DFT results

compound	symmetry	functional	formation energy from the elements [eV atom⁻¹]
Rh2SiSe5	P2/m	r2SCAN	-0.57